DFT results

According to r2SCAN, La2AuAl6Ge4 in R-3m has a mean interband ε2 from 800 to 2500 nm of 15.